{"compound": "metaboric acid", "space_group": "P2₁/c", "method": "r2SCAN+rVV10", "formation energy [eV atom⁻¹]": -2.04, "measured": "formation enthalpy -189.8 kcal/mol (II, monoclinic, single crystal, 298 K, solution calorimetry)"}
{"compound": "sulfuric acid monohydrate", "space_group": "P2₁/c", "method": "r2SCAN+rVV10", "ΔE_hull [meV/atom]": 0.0, "cohesive energy E_c [eV atom⁻¹]": 3.88, "density ρ [g cm⁻³]": 2.09}